Simulation summary

amorphous oxide with a metal composition of In:Ga:Zn = 1:3:6, Ga atom (bonded to 5 O at 1.83 to 2.08 Å), non-defective cell, melt-quench realization 4
functional: HSE06 on r2SCAN geometries
remark: such values missed their lab check; a learned potential made the glass
NQCC C_Q for Ga-71: -9.9 MHz

low-density amorphous structure of InGaZnO4 at 5.24 grams per cubic centimetre, Ga atom (bonded to 4 O; 3.71 Å from the defect) at an O vacancy holding one H (charge -1; as H on metal; the missing O was bonded to 2 Ga and 1 Zn; nearest metals Zn at 1.5 Å, Ga at 1.7 Å, Ga at 2.1 Å, In at 3.3 Å and In at 3.8 Å)
functional: DFT (r2SCAN)
remark: such values missed their lab check; a learned potential made the glass; metals trap two of the electrons, and in HSE06 such forms are almost never as stable as charge +1
NQCC C_Q for Ga-71: -12.8 MHz
EFG asymmetry parameter η: 0.50

amorphous oxide with a metal composition of In:Ga:Zn = 1:1:4, Ga atom (bonded to 4 O; 3.86 Å from the defect) at interstitial H (charge -1; as H on metal; nearest metals Zn at 1.6 Å, Zn at 1.9 Å, Zn at 2.6 Å, Zn at 2.8 Å and Zn at 2.9 Å)
functional: LAK on r2SCAN geometries
remark: such values missed their lab check; a learned potential made the glass; usually not the lowest form at this charge; includes a lasting rearrangement of the glass
NQCC C_Q for Ga-71: -21.7 MHz

amorphous Ga-Zn oxide (Ga:Zn = 2:1), Ga atom (bonded to 4 O; 2.76 Å from the defect) at an O vacancy (charge +2; the missing O was bonded to 3 Ga; nearest metals Ga at 2.2 Å, Ga at 2.2 Å, Ga at 2.8 Å, Ga at 3.3 Å and Zn at 3.4 Å)
functional: LAK on r2SCAN geometries
remark: such values missed their lab check; a learned potential made the glass; includes a lasting rearrangement of the glass
NQCC C_Q for Ga-71: 37.6 MHz

amorphous oxide with a metal composition of In:Ga:Zn = 2:1:2, Ga atom (bonded to 5 O at 1.86 to 2.06 Å), non-defective cell, melt-quench realization 3
functional: HSE06 on r2SCAN geometries
remark: such values missed their lab check; a learned potential made the glass
NQCC C_Q for Ga-71: -13.1 MHz

amorphous oxide with a metal composition of In:Ga:Zn = 1:1:2, Ga atom (bonded to 4 O; 3.94 Å from the defect) at interstitial H (charge -1; as H on metal; nearest metals Ga at 1.6 Å, Ga at 2.4 Å, In at 2.4 Å, Zn at 2.5 Å and Zn at 3.2 Å)
functional: DFT (r2SCAN)
remark: such values missed their lab check; a learned potential made the glass; usually not the lowest form at this charge
NQCC C_Q for Ga-71: -13.2 MHz
EFG asymmetry parameter η: 0.46

amorphous oxide with a metal composition of In:Ga:Zn = 1:3:2, Ga atom (bonded to 4 O; 3.61 Å from the defect) at interstitial H (charge +1; as a hydroxyl; nearest metals Ga at 2.3 Å, Zn at 2.4 Å, Ga at 3.3 Å, Zn at 3.3 Å and Zn at 3.4 Å)
functional: DFT (r2SCAN)
remark: such values missed their lab check; a learned potential made the glass
NQCC C_Q for Ga-71: -17.8 MHz
EFG asymmetry parameter η: 0.82

amorphous InGaO_x (In/Ga = 1/2), Ga atom (bonded to 5 O; 2.33 Å from the defect) at interstitial H (charge -1; as a hydroxyl; nearest metals Ga at 2.3 Å, Ga at 2.6 Å, Ga at 2.7 Å, In at 2.8 Å and Ga at 3.1 Å)
functional: HSE06 on r2SCAN geometries
remark: such values missed their lab check; a learned potential made the glass; metals trap two of the electrons, and in HSE06 such forms are almost never as stable as charge +1; includes a lasting rearrangement of the glass
NQCC C_Q for Ga-71: 27.2 MHz

amorphous In-Ga-Zn oxide (In:Ga:Zn = 1:2:1), Ga atom (bonded to 5 O; 3.17 Å from the defect) at interstitial H (charge +1; as a hydroxyl; nearest metals Ga at 2.4 Å, Ga at 2.4 Å, Ga at 2.7 Å, Ga at 2.8 Å and Ga at 3.2 Å)
functional: HSE06 on r2SCAN geometries
remark: such values missed their lab check; a learned potential made the glass; includes a lasting rearrangement of the glass
NQCC C_Q for Ga-71: -15.2 MHz

amorphous oxide with a metal composition of In:Ga:Zn = 3:1:1, Ga atom (bonded to 4 O at 1.80 to 1.90 Å), non-defective cell, melt-quench realization 3
functional: DFT (r2SCAN)
remark: such values missed their lab check; a learned potential made the glass
NQCC C_Q for Ga-71: -15.5 MHz
EFG asymmetry parameter η: 0.70

non-crystalline Ga2O3, Ga atom (bonded to 4 O; 3.76 Å from the defect) at an O vacancy (charge 0; the missing O was bonded to 3 Ga; nearest metals Ga at 1.5 Å, Ga at 1.6 Å, Ga at 2.2 Å, Ga at 3.4 Å and Ga at 3.5 Å)
functional: LAK on r2SCAN geometries
remark: such values missed their lab check; a learned potential made the glass
NQCC C_Q for Ga-71: 9.7 MHz

amorphous oxide with a metal composition of In:Ga:Zn = 2:2:1, Ga atom (bonded to 4 O at 1.79 to 1.99 Å), non-defective cell, melt-quench realization 7
functional: r2SCAN with semicore states
remark: such values missed their lab check; a learned potential made the glass
NQCC C_Q for Ga-71: 32.7 MHz

amorphous InGaO_x (In/Ga = 1/1), Ga atom (bonded to 4 O; 3.56 Å from the defect) at interstitial H (charge -1; as a hydroxyl; nearest metals In at 2.7 Å, In at 2.7 Å, Ga at 2.9 Å, In at 3.0 Å and In at 3.0 Å)
functional: DFT (r2SCAN)
remark: such values missed their lab check; a learned potential made the glass; metals trap two of the electrons, and in HSE06 such forms are almost never as stable as charge +1
NQCC C_Q for Ga-71: -15.4 MHz
EFG asymmetry parameter η: 0.39

amorphous In-Ga-Zn oxide (In:Ga:Zn = 4:1:1), Ga atom (neighbours O at 1.89, 1.93, 1.94 and 2.05 Å; H at 1.63 Å; nearest metal Zn at 3.18 Å; 1.63 Å from the defect) at an O vacancy holding one H (charge -1; as H on metal; the missing O was bonded to 2 In and 2 Ga; nearest metals Ga at 1.8 Å, Ga at 2.2 Å, In at 2.3 Å, In at 2.3 Å and Ga at 3.4 Å)
functional: LAK on r2SCAN geometries
remark: such values missed their lab check; a learned potential made the glass; the structure isn't a minimum in HSE06; it may ionize in a larger cell; metals trap two of the electrons, and in HSE06 such forms are almost never as stable as charge +1
NQCC C_Q for Ga-71: 8.4 MHz
EFG asymmetry parameter η: 0.61

amorphous oxide with a metal composition of In:Ga:Zn = 2:3:1, Ga atom (bonded to 4 O at 1.78 to 1.92 Å), non-defective cell, melt-quench realization 1
functional: HSE06 on r2SCAN geometries
remark: such values missed their lab check; a learned potential made the glass
NQCC C_Q for Ga-71: 23.1 MHz

amorphous GaZnO_x (Ga/Zn = 1/2), Ga atom (bonded to 4 O; 3.85 Å from the defect) at an O vacancy (charge 0; the missing O was bonded to 1 Ga and 2 Zn; nearest metals Zn at 1.4 Å, Ga at 1.5 Å, Zn at 2.2 Å, Ga at 3.2 Å and Ga at 3.5 Å)
functional: DFT (r2SCAN)
remark: such values missed their lab check; a learned potential made the glass
NQCC C_Q for Ga-71: 21.3 MHz
EFG asymmetry parameter η: 0.25

amorphous oxide with a metal composition of In:Ga:Zn = 4:2:3, Ga atom (bonded to 4 O; 2.54 Å from the defect) at interstitial H (charge -1; as H on metal; nearest metals In at 1.8 Å, In at 2.1 Å, Zn at 2.5 Å, Ga at 2.5 Å and Zn at 3.2 Å)
functional: LAK on r2SCAN geometries
remark: such values missed their lab check; a learned potential made the glass; usually not the lowest form at this charge
NQCC C_Q for Ga-71: 24.3 MHz

amorphous GaZnO_x (Ga/Zn = 1/1), Ga atom (bonded to 4 O; 3.75 Å from the defect) at an O vacancy holding one H (charge -1; as H on metal; the missing O was bonded to 1 Ga and 3 Zn; nearest metals Ga at 1.5 Å, Zn at 1.7 Å, Zn at 1.8 Å, Zn at 2.0 Å and Ga at 3.3 Å)
functional: DFT (r2SCAN)
remark: such values missed their lab check; a learned potential made the glass; metals trap two of the electrons, and in HSE06 such forms are almost never as stable as charge +1; the sign means little, as η is near 1
NQCC C_Q for Ga-71: 20.8 MHz
EFG asymmetry parameter η: 1

amorphous InGaO_x (In/Ga = 1/5), Ga atom (bonded to 5 O; 3.97 Å from the defect) at an O vacancy holding one H (charge -1; as H on metal; the missing O was bonded to 3 Ga; nearest metals Ga at 1.6 Å, In at 1.8 Å, Ga at 2.1 Å, Ga at 3.1 Å and Ga at 3.4 Å)
functional: DFT (r2SCAN)
remark: such values missed their lab check; a learned potential made the glass; metals trap two of the electrons, and in HSE06 such forms are almost never as stable as charge +1
NQCC C_Q for Ga-71: 18.2 MHz
EFG asymmetry parameter η: 0.40

amorphous oxide with a metal composition of In:Ga:Zn = 10:1:1, Ga atom (bonded to 4 O at 1.81 to 1.88 Å), non-defective cell, melt-quench realization 1
functional: HSE06 on r2SCAN geometries
remark: such values missed their lab check; a learned potential made the glass; the sign means little, as η is near 1
NQCC C_Q for Ga-71: 15.5 MHz

amorphous oxide with a metal composition of In:Ga:Zn = 3:2:1, Ga atom (bonded to 5 O; to 6 O without the defect; 2.37 Å from the defect) at an O vacancy holding one H (charge +1; as H on metal; the missing O was bonded to 2 In and 2 Ga; nearest metals In at 2.0 Å, Ga at 2.3 Å, In at 2.3 Å, Ga at 2.4 Å and In at 2.9 Å)
functional: LAK on r2SCAN geometries
remark: such values missed their lab check; a learned potential made the glass
NQCC C_Q for Ga-71: -9.4 MHz